Calculated properties

rocksalt VC, +3.38% shear strain between [110] and [001] by GGA-PBEsol => density of electronic states g(E) within roughly 0.2 eV on either side of the Fermi level 0.544 states/eV per atom, average Fermi velocity 4.789 10⁵ m/s, total energy per atom referenced to zero strain 6.024 meV per atom, shear stress component 6.632 GPa
MoSi5C6 (P3m1, no. 156) by GGA-PBEsol => volume 10.7 A^3/atom